Simulation summary

formula, space group, case, method, remark, result
VK₃Te₄, No. 217, -, PBEsol+DMFT, -, largest lasting moment of a d shell in the paramagnet 0.000 μB; largest instantaneous moment of a d shell 1.798 μB
ordered Mo₂Si₀.₅Ge₀.₅, No. 26, -, PBEsol+DMFT, -, largest lasting moment of a d shell in the paramagnet 0.189 μB; largest instantaneous moment of a d shell 1.766 μB; mass enhancement of the quasiparticles 1.134
PbNi₅As, No. 123, constrained to the Ni₅GeAs lattice, PBEsol+DMFT, -, largest lasting moment of a d shell in the paramagnet 0.060 μB; largest instantaneous moment of a d shell 0.959 μB; mass enhancement of the quasiparticles 1.302
Cr₂Ti₂HfN₅, No. 160, "ε_biax = +2.4% in the (0001) plane, all other strains zero", PBEsol+DMFT, -, largest lasting moment of a d shell in the paramagnet 2.766 μB; largest instantaneous moment of a d shell 3.026 μB
Zr3NiO, Cmcm, -1% biaxial strain in the (001) plane, PBEsol+DMFT, -, largest lasting moment of a d shell in the paramagnet 0.053 μB; largest instantaneous moment of a d shell 1.058 μB; mass enhancement of the quasiparticles 1.056
Cu3As2O8, P-1, -0.75% uniaxial strain along [100], PBEsol+DMFT, not the ground state, largest lasting moment of a d shell in the paramagnet 0.901 μB; largest instantaneous moment of a d shell 0.959 μB
W2Mo5Co, Pmmm, -, PBEsol+DMFT, -, largest lasting moment of a d shell in the paramagnet 1.035 μB; largest instantaneous moment of a d shell 1.774 μB; mass enhancement of the quasiparticles 2.007
Mn₂Cl₂BrI, No. 160, "ε_[0001] = -0.5%, uniaxial", PBEsol+DMFT, -, largest lasting moment of a d shell in the paramagnet 4.880 μB; largest instantaneous moment of a d shell 4.892 μB
TiFe3Al2, P4/mmm, -2.4% biaxial strain in the (001) plane, PBEsol+DMFT, -, largest lasting moment of a d shell in the paramagnet 0.733 μB; largest instantaneous moment of a d shell 1.773 μB; mass enhancement of the quasiparticles 1.630
MnCu₄Si₂S₇, No. 5, -, PBEsol+DMFT, -, largest lasting moment of a d shell in the paramagnet 4.778 μB; largest instantaneous moment of a d shell 4.802 μB
MnNi2, C2/m, +2.25% uniaxial strain along [010], PBEsol+DMFT, -, largest lasting moment of a d shell in the paramagnet 3.328 μB; largest instantaneous moment of a d shell 3.538 μB
SnCr₂CoO₆, No. 146, -, PBEsol+DMFT, -, largest lasting moment of a d shell in the paramagnet 2.928 μB; largest instantaneous moment of a d shell 3.061 μB
PdMoTiTa, No. 99, applied [100]–[001] shear of +1.5%, PBEsol+DMFT, -, largest lasting moment of a d shell in the paramagnet 0.108 μB; largest instantaneous moment of a d shell 1.700 μB; mass enhancement of the quasiparticles 1.083
Ni5S5O3, Cm, -, PBEsol+DMFT, -, largest lasting moment of a d shell in the paramagnet 0.376 μB; largest instantaneous moment of a d shell 1.250 μB; mass enhancement of the quasiparticles 1.532
Al₂V, No. 139, -, PBEsol+DMFT, not the ground state, largest lasting moment of a d shell in the paramagnet 0.949 μB; largest instantaneous moment of a d shell 2.109 μB; mass enhancement of the quasiparticles 1.910
PtRhFeV, No. 47, under 3 GPa pressure, PBEsol+DMFT, -, largest lasting moment of a d shell in the paramagnet 1.159 μB; largest instantaneous moment of a d shell 2.139 μB; mass enhancement of the quasiparticles 2.026
zinc-blende FeN, -, -, PBEsol+DMFT, -, largest lasting moment of a d shell in the paramagnet 0.270 μB; largest instantaneous moment of a d shell 1.808 μB; mass enhancement of the quasiparticles 1.393
Sn₃Co₈Mn₄Si, No. 166, -, PBEsol+DMFT, -, largest lasting moment of a d shell in the paramagnet 3.489 μB; largest instantaneous moment of a d shell 3.649 μB
Ni₃Li₂As, No. 166, -, PBEsol+DMFT, -, largest lasting moment of a d shell in the paramagnet 0.094 μB; largest instantaneous moment of a d shell 0.950 μB; mass enhancement of the quasiparticles 1.452
C₄Cl₃CoO₄Ge, No. 146, under 2 GPa pressure, PBEsol+DMFT, -, largest lasting moment of a d shell in the paramagnet 0.000 μB; largest instantaneous moment of a d shell 1.281 μB
Sn₄Au₂PdCo, No. 12, "ε_biax = -2.4% in the (100) plane, all other strains zero", PBEsol+DMFT, -, largest lasting moment of a d shell in the paramagnet 0.242 μB; largest instantaneous moment of a d shell 1.358 μB; mass enhancement of the quasiparticles 1.198
Co₆MnTi, No. 123, +0.5% equibiaxial strain in (001), PBEsol+DMFT, -, largest lasting moment of a d shell in the paramagnet 1.298 μB; largest instantaneous moment of a d shell 2.404 μB; mass enhancement of the quasiparticles 1.864
Mn2AuSnS4, I-42m, -, PBEsol+DMFT, -, largest lasting moment of a d shell in the paramagnet 4.168 μB; largest instantaneous moment of a d shell 4.245 μB
Ni5Te8, C2/m, -, PBEsol+DMFT, -, largest lasting moment of a d shell in the paramagnet 0.087 μB; largest instantaneous moment of a d shell 1.000 μB; mass enhancement of the quasiparticles 1.197